Calculated properties

According to r2SCAN + spin-orbit coupling, KS3Sn (P-1) has a r2SCAN band gap with spin-orbit coupling of 1.62 eV.

At the r2SCAN + spin-orbit coupling level, Br6CaHf (P-31m) shows a r2SCAN band gap with spin-orbit coupling of 2.92 eV.

At the r2SCAN + spin-orbit coupling level, C2H4K2N2O5 (P21/c) shows a r2SCAN band gap with spin-orbit coupling of 3.45 eV.

According to r2SCAN + spin-orbit coupling, Ba3CaO9TiW (P63mc) has a r2SCAN band gap with spin-orbit coupling of 3.32 eV.

At the r2SCAN + spin-orbit coupling level, BiMgO12P3Ti (R3c) shows a r2SCAN band gap with spin-orbit coupling of 2.12 eV.

At the r2SCAN + spin-orbit coupling level, BaInO6SbSr (F-43m) shows a r2SCAN band gap with spin-orbit coupling of 1.93 eV.

At the r2SCAN + spin-orbit coupling level, C14H12CdO8S (P2/c) shows a r2SCAN band gap with spin-orbit coupling of 3.64 eV.

At the r2SCAN + spin-orbit coupling level, CsRb3Cu2P2 (Pm) shows a r2SCAN band gap with spin-orbit coupling of 1.18 eV.